DFT results

Within r²SCAN, BiO₆ScZn₂ in R3 is found to have a C11 of 283 GPa, a C12 of 139 GPa, a C13 of 111 GPa, a C33 of 233 GPa, a C44 of 64.7 GPa and a C14 of -1.0 GPa.

O₃SrZr in P4mm was studied in r²SCAN, where its C11 equals 306 GPa, its C12 equals 84.6 GPa, its C13 equals 92.9 GPa, its C33 equals 223 GPa, its C44 equals 49.7 GPa and its C66 equals 80.4 GPa.